tetragonal Ru2NiB2 in P4/mbm, #127, Cu on the Ru site (CuRu), 1 in every 16 substituted by optB86b-vdW (remark: doubtful: it includes the strain energy of another functional's geometry) => substitution energy 0.7 eV
rhombohedral La2Rh3Zn in R-3m, #166, neutral vacancy on the Rh sublattice (VRh), 24-atom supercell, referenced to the pure elements by r²SCAN => formation enthalpy 1.8 eV
orthorhombic MgRuSi4 in Fmmm, #69, neutral Si self-interstitial (Si_i), 24-atom supercell, referenced to the pure elements by LDA (remark: doubtful: it includes the strain energy of another functional's geometry) => formation enthalpy 2.0 eV
CaSn2Te3, (001) film, approximately 13 Å thick, {110} in cubic notation, with sulfur replacing the outermost tellurium by HISS => valence band maximum below the vacuum level 5.4 eV
Sc2In3AlN6 in P31m, Si substituting for N (next to 3 In and 1 Sc), 1 in 18 by r²SCAN => lattice constant a 6.068 angstrom, unit-cell edge length c 5.550 angstrom, avg. dopant–NN distance (4 neighbors) 2.475 angstrom, per-atom volume change ΔV/V_0 3.399 %
orthorhombic AgPS in Pnma, #62, Se on the S site (SeS), 1 in every 8 substituted by HSE => substitution energy 0.2 eV
rhombohedral BaMgAgGa in R3m, #160 by HSE => density of states N(E) averaged over approximately E_F ± 0.4 eV 0.515 states/eV per atom
orthorhombic Na2CoSe2 in Ibam, #72, neutral Se on the Co site (SeCo), cell size N_atoms = 30 by GGA-PBEsol (remark: not the ground state; doubtful) => density of states N(E) averaged over approximately E_F ± 0.4 eV 0.636 states/eV per atom, near-E_F spin polarization -26.10 %, total magnetization of the cell 8.988 Bohr magnetons, maximum site-projected spin moment 2.109 Bohr magnetons
NbRu2Al in Fm-3m, Ca substituting for Nb, 1 in 8 by WC => density of states N(E) averaged over approximately E_F ± 0.4 eV 0.500 states/eV per atom
orthorhombic InAl4Te7 in Pmn21, #31 by HSE => calculated largest spacing between adjacent energy levels near the Fermi level 1.881 eV, calculated electronic gap between occupied and empty levels 0.000 eV
tetragonal InGaAs2 in I-42m, #121, Sn on the In site (SnIn) (site 1 of 2), 1 in every 8 substituted by r2SCAN+D3(BJ)-ATM (remark: doubtful: it includes the strain energy of another functional's geometry) => substitution energy 1.2 eV
monoclinic Ba2Pt2In in C2/c, #15 by LDA => density of states N(E) averaged over approximately E_F ± 0.2 eV 0.435 states/eV per atom